First-principles data

Crystal; Case; Functional; Remark; Result
dissociation of adsorbed MoCl4 into adsorbed MoCl3 and Cl on I-covered, Si-terminated tetragonal MoSi2(112) (5.6 I nm⁻²); 1.24 nm² of surface per periodic cell; optB88-vdW//rev-vdW-DF2; "the same calculation in rev-vdW-DF2 missed its lab check on clean surfaces' barriers; the barrier may be too high, as the path starts above the reactants' lowest state; the saddle has no imaginary mode on a rigid slab; the surface itself rearranges; the layer rearranges into a higher form than its reference, and a lower one may exist; the search may have missed a lower arrangement of the layer"; "apparent activation energy relative to the gas-phase reactant 0.22 eV; ΔETS relative to the clean surface (gas-phase reference for both) 2.87 eV"
the reaction Si3H8* → SiH3SiH2* + SiH3* on Si-terminated C54-TiSi2(111) precovered with 3.7 N(CH3)2 per nm²; 1.36 nm² cell; RPBE//rev-vdW-DF2; "the layer rearranges into a higher form than its reference, and a lower one may exist; a lower path, on which other bonds change too, may exist; any barrier to entering the layer is left out"; apparent activation energy relative to the gas-phase reactant 2.49 eV